Na3LiS4 [#156], under biaxial strain of +2% in the (0001) plane by PBEsol -> energy relative to the unstrained cell 3.357 meV/atom, mean in-plane stress, positive in tension 1.484 GPa